Simulation summary

Q: What does r2SCAN give for an O atom (bonded to 1 In and 2 Ga; 3.48 Å from the defect) at interstitial H (charge -1; as a hydroxyl; nearest metals Ga at 2.5 Å, Ga at 2.7 Å, In at 2.8 Å, Ga at 3.2 Å and Zn at 3.2 Å) in amorphous InGaZnO4 (remark: not checked against measurements; a learned potential made the glass; it may ionize in a larger cell; metals trap two of the electrons, and in HSE06 such forms are almost never as stable as charge +1; includes a lasting rearrangement of the glass; without the cell's charged background, about 0.2 eV higher per unit of positive charge; with the core hole its sign may differ)?
A: The initial-state O 1s core-level binding energy shift relative to the O average in the defect-free film is 0.46 eV and the defect-induced initial-state shift in the O 1s binding energy of the same atom is -0.10 eV.

Task: estimate the r2SCAN result for an O atom (bonded to 3 Ga; 2.88 Å from the defect) at an O vacancy (charge 0; the missing O was bonded to 2 Ga and 1 Zn; nearest metals Zn at 1.6 Å, Ga at 1.6 Å, Ga at 1.6 Å, Ga at 3.1 Å and Ga at 3.3 Å) in amorphous In-Ga-Zn-O (In:Ga:Zn = 1:2:1) (remark: not checked against measurements; a learned potential made the glass; with the core hole its sign may differ).
Answer: initial-state O 1s core-level binding energy shift relative to the O average in the defect-free film 0.69 eV and defect-induced initial-state shift in the O 1s binding energy of the same atom -0.13 eV